Calculated properties

monoclinic TiPtSe4 in P2/m, no. 10 | PBE+D3(BJ) | ⟨d⟩ from the Se site to its 3 NNs 2.548 Å
monoclinic VSnSe4 in P2/m, no. 10 | PBE+D3(BJ) | ⟨d⟩ from the Se site to its 3 NNs 2.621 Å
monoclinic HfNbV2Se8 in P2/m, no. 10 | LDA | ⟨d⟩ from the Se site to its 3 NNs 2.510 Å
monoclinic PtWSe4 in P2/m, no. 10 | rev-vdW-DF2 | ⟨d⟩ from the Se site to its 3 NNs 2.552 Å